Calculated properties

- COH* → CO* + H* on the Si-terminated CoSi2(111) surface: r2SCAN+rVV10//rev-vdW-DF2 (remark: the same calculation in rev-vdW-DF2 missed its lab check) barrier height from the adsorbed reactant to the transition state 0.60 eV
- H-transfer step from adsorbed SiH2 to the Rh(111) surface, SiH2* → SiH* + H*: r2SCAN+rVV10//rev-vdW-DF2 (remark: the same calculation in rev-vdW-DF2 missed its lab check; a bond is so stretched that an adsorbate may be little more than its pieces; the slab's lower magnetic state isn't used; further bonds break past the saddle) barrier height from the adsorbed reactant to the transition state 0.00 eV
- surface reaction AlO(ads) → Al(ads) + O(ads) on Mo(321): optB88-vdW//rev-vdW-DF2 (remark: the same calculation in rev-vdW-DF2 missed its lab check) barrier height from the adsorbed reactant to the transition state 0.80 eV
- surface reaction Si2H6(ad) → SiH3SiH2(ad) + H(ad) on the Si termination of C54-TiSi2(111) in the presence of 10.3 preadsorbed Cl atoms per nm², 1.36 nm² surface supercell: RPBE//rev-vdW-DF2 (remark: the surface itself rearranges; the layer rearranges into a lower form than its reference; an adsorbed state may be short-lived; it may split as it lands; the layer has a lower arrangement that the search missed; the barrier may be too high, as the path starts above the reactants' lowest state; counts from the reactant's rearranged layer; the top may be too high, as its layer is in a higher form than the reactant's; may include a further rebuilding of the surface; the reactant is unbound in this method, so this means little) barrier height from the adsorbed reactant to the transition state 2.39 eV
- fragmentation of an adsorbed star-shaped C4 cluster into adsorbed CCC and a carbon adatom on ruthenium (0001), star-C4: three bare carbon atoms around a fourth: r2SCAN+rVV10//rev-vdW-DF2 (remark: the same calculation in rev-vdW-DF2 missed its lab check) barrier height from the adsorbed reactant to the transition state 0.69 eV
- CH3N(CH2)CCH2* → CH2CN(CH2)CH2* + H* on the Si-terminated NiSi2(111) surface: rev-vdW-DF2 (remark: this method missed its lab check; the barrier may be too low, as DFT didn't follow the whole path) barrier height from the adsorbed reactant to the transition state 0.90 eV
- H-transfer step from adsorbed CH3CO to the W(110) surface, CH3CO* → CH2CO* + H*: rev-vdW-DF2 (remark: this method missed its lab check) barrier height from the adsorbed reactant to the transition state 0.40 eV
- H-transfer step from adsorbed CH3C(O)CHO to the Cu(111) surface, CH3C(O)CHO* → CH3C(O)CO* + H*: r2SCAN+rVV10//rev-vdW-DF2 (remark: the same calculation in rev-vdW-DF2 missed its lab check) barrier height from the adsorbed reactant to the transition state 1.13 eV, transition-state energy relative to the gas-phase reactant -0.54 eV
- reaction cod* → cyclo[CCH2CH2CHCHCH2CH2CH]* + H* on Ir(211), cod: 1,5-cyclooctadiene: rev-vdW-DF2 (remark: this method missed its lab check) barrier height from the adsorbed reactant to the transition state 0.41 eV, transition-state energy relative to the gas-phase reactant -2.85 eV
- CHCHCHCHC* dissociation into CHCHCHC* and CH* on the Al/Ni-terminated NiAl(110) surface: r2SCAN+rVV10//rev-vdW-DF2 (remark: the same calculation in rev-vdW-DF2 missed its lab check) barrier height from the adsorbed reactant to the transition state 1.52 eV
- transfer of N(CH3)2 from adsorbed Al(N(CH3)2)Cl to the Al-terminated RuAl(100) surface leaving adsorbed AlCl: RPBE//rev-vdW-DF2 barrier height from the adsorbed reactant to the transition state 1.07 eV
- HCO* ⟶ CO* + H* at the Ni-terminated (100) facet of δ-phase Ni2Si (lattice constants b < a < c): optB88-vdW//rev-vdW-DF2 (remark: the same calculation in rev-vdW-DF2 missed its lab check) barrier height from the adsorbed reactant to the transition state 0.86 eV
- reaction Si2* → 2 Si* on Si-terminated NbSi2(10-12): r2SCAN+rVV10//rev-vdW-DF2 (remark: the same calculation in rev-vdW-DF2 missed its lab check; the saddle has no imaginary mode on a rigid slab) barrier height from the adsorbed reactant to the transition state 0.65 eV
- surface reaction cyclo[CH(SiH3)CHCHCHCH](ads) → cyclo[CH(SiH2)CHCHCHCH](ads) + H(ads) on ScSi(010) with Sc/Si termination (cell with c < a < b): r2SCAN+rVV10//rev-vdW-DF2 (remark: the same calculation in rev-vdW-DF2 missed its lab check; the program warned about an electronic state) barrier height from the adsorbed reactant to the transition state 0.36 eV, transition-state energy relative to the gas-phase reactant -1.93 eV
- breakdown of OCCHCO already adsorbed on cobalt (0001) into CHCO* and CO*: rev-vdW-DF2 (remark: this method missed its lab check) barrier height from the adsorbed reactant to the transition state 0.45 eV
- H-transfer step from adsorbed CH3N(C)CH2CCH2 to the Ni(111) surface, CH3N(C)CH2CCH2* → CH3N(C)CH2CCH* + H*: optB88-vdW//rev-vdW-DF2 (remark: the same calculation in rev-vdW-DF2 missed its lab check) barrier height from the adsorbed reactant to the transition state 0.27 eV
- formation of MoCl3* and NH2* from Mo(NH2)Cl3* on the Mo/N-terminated (001) facet of β-phase Mo2N: rev-vdW-DF2 (remark: this method missed its lab check) barrier height from the adsorbed reactant to the transition state 1.10 eV
- the reaction Al(CH3)2BrCl* → Al(CH3)2Cl* + Br* on Al-terminated γ-TiAl(110): RPBE//rev-vdW-DF2 barrier height from the adsorbed reactant to the transition state 0.64 eV
- the reaction TiCpCl* → TiCl* + (Cp)* on Si-terminated TiSi(210) (axes b < c < a): RPBE//rev-vdW-DF2 (remark: DFT didn't follow the whole path) barrier height from the adsorbed reactant to the transition state 1.77 eV
- the reaction SiF3I* → SiF2I* + F* on Si-terminated tetragonal MoSi2(112): RPBE//rev-vdW-DF2 (remark: only an estimate, as no saddle converged; the reactant is unbound in this method, so this means little) barrier height from the adsorbed reactant to the transition state 0.96 eV
- the reaction cyclo[CH(SiCl2)CHCHCHCH]* → cyclo[CH(SiCl)CHCHCHCH]* + Cl* on Si-terminated TaSi2(10-12): RPBE//rev-vdW-DF2 barrier height from the adsorbed reactant to the transition state 0.41 eV
- reaction Ti(N(CH3)2)2(NH2)Cl2* → Ti(N(CH3)2)2Cl2* + NH2* on N/Ti-terminated TiN(100): RPBE//rev-vdW-DF2 barrier height from the adsorbed reactant to the transition state 1.09 eV
- the reaction Ir(PF3)3* → Ir(PF3)2* + PF3* on Al/Ir-terminated IrAl(110): r2SCAN+rVV10//rev-vdW-DF2 (remark: the same calculation in rev-vdW-DF2 missed its lab check; a lower path, on which other bonds change too, may exist) barrier height from the adsorbed reactant to the transition state 1.03 eV
- decomposition of adsorbed SiH2N(C(CH3)(NCH3))(CH3) to adsorbed SiHN(C(CH3)(NCH3))(CH3) and an adsorbed hydrogen atom on Si-terminated MnP-type RhSi(011) (lattice parameters b < a < c): optB88-vdW//rev-vdW-DF2 (remark: the same calculation in rev-vdW-DF2 missed its lab check) barrier height from the adsorbed reactant to the transition state 0.19 eV